Computed values

We ran r2SCAN+D3(BJ)-ATM+SOC on a HfZrAg(100) slab in I4mm (8.0 Å film) and found that its electron work function is 3.37 eV.
When a PdAu3Al(110) slab in C2/m (11.4 Å film) is calculated with r2SCAN, the electron work function is 4.76 eV.
When AgCd in Pm-3m is calculated with AM05, the N(E) within ~0.4 eV of E_F is 0.251 states/eV per atom.
We ran LDA on a ScCuOS(11-20) slab in R-3m (9.0 Å film) and found that its computed E_g (direct) is 1.016 eV.
When a (10-10) slab of Ca3RhIn3Ge2 (about 13 Å thick (on the ordered crystal's own axes), with Sr for the outermost Ca) is calculated with PBEsol, the ⟨d_NN⟩ is 2.863 angstrom, the vertical distance between the top and bottom atoms is 11.86 angstrom and the shortest interatomic distance between a substituted site and the remainder of the film is 3.104 angstrom.
We ran LDA on Sb(Sn) in SnGe9Si2 in P-4m2 (1 in 4) (remark: doubtful: it includes the strain energy of another functional's geometry) and found that its substitutional energy is 0.48 eV.
We ran mBEEF on NbMoSe4 in C2/m and found that its N(E) within ~0.4 eV of E_F is 0.503 states/eV per atom.
When a sheet of WMoS2Se2 in C2/m (1 layer) is calculated with r2SCAN+D3(BJ), the cleaving energy is 0.43 J m⁻².
We ran HSE06 on neutral V(Y) (20-fold site) in Y3Zn2Al7 in R-3m (48-atom cell) and found that its N(E) within ~0.4 eV of E_F is 0.250 states/eV per atom.
When neutral P(Ga) (site 3 of 3) in InGa5P6 in Pmm2 (24-atom cell) is calculated with HSE06, the computed largest gap near E_F is 0.354 eV, the computed gap between the highest occupied and lowest unoccupied levels is 0.144 eV, the net spin magnetic moment per cell is 0.000 μB and the largest atomic spin magnetic moment is 0.000 μB.
When the (101) surface of CaLaCo4As4 in P4/mmm (7.4 Å film) is calculated with r2SCAN, the N(E) within ~0.2 eV of E_F is 0.488 states/eV per atom and the near-E_F spin polarization is 6.10 %.
When Ca2C3 in Pnnm is calculated with Hartree-Fock, the Θ_D (elastic) is 403.9 K.